Compound & Symmetry & Case & Method & Isotropic ¹¹B hyperfine coupling constant [MHz] & A_dip(¹¹B) (A∥ = A_iso + 2A_dip) [MHz] & Nuclear quadrupole coupling constant of ¹¹B [MHz] & Spin density integrated over the atom's Voronoi cell [electrons] \\
\hline
h-boron nitride & P6_3/mmc & defect pair of a vacant B site and antisite N on the B sublattice, at the measured lattice, charge 0, spin 1/2, about Cs symmetry, nucleus: B with 3 N at 1.38 to 1.55 Å, 3.7 Å from the atom with the most spin & PBEsol on HSE06 geometries & 6.57 & 5.32 & 2.68 & 0.015 \\